Computed values

Crystal, Space group, Theory, Result
SnRh2Ca2, #71, DFT (r2SCAN), mean Bader basin volume (Ca) 14.2 Å³; mean Bader basin volume (Rh) 27.5 Å³; mean Bader basin volume (Sn) 26.6 Å³
Ir5MnZr6, #65, DFT (r2SCAN), mean Bader basin volume (Zr) 13.1 Å³; mean Bader basin volume (Mn) 16.0 Å³; mean Bader basin volume (Ir) 23.8 Å³